Computed values

crystal	case	functional	remark	E<sub>seg</sub> at the most stable segregation site, relative to an interstitial site in bulk Si (negative if bound) [eV]
interstitial H at the Σ3 (112)[1-10] symmetric tilt grain boundary in diamond-cubic Si	charge -1, GB area of 1.45 nm² per solute atom	DFT-r2SCAN	not checked against measurements; no finite-size charge correction	-0.75